Simulation summary

formula & space group & method & result \\
\hline
C$_{15}$H$_{14}$N$_{2}$O$_{4}$ & C2/c, #15 & r2SCAN+rVV10 & hole mass (along c) 3.3 m_e; hole mass (along b) 31 m_e \\
CuPdS$_{2}$ & Pmna, #53 & DFT-r2SCAN & electrons per atom (filled shells, Cu 3d) 9.5; band centre from the Fermi level (filled shells, Cu 3d) -3.00 eV; electrons per atom (filled shells, Pd 4d) 8.9; band centre from the Fermi level (filled shells, Pd 4d) -3.01 eV; electrons per atom (filled shells, S 3p) 4.6; band centre from the Fermi level (filled shells, S 3p) -4.08 eV \\